First-principles data

With DFT (r2SCAN), we obtain for a (100) slab of ScRuNiSi2 (space group I-4m2, no. 119) (9.6 Å film) a surface energy of 2.25 J/m^2. Calculations on a (100) slab of BaZn2Sb2 (space group P4/nmm, no. 129) (7.6 Å film) with PET-OMat-S (machine-learned potential) yield a surface energy of 0.31 J/m^2.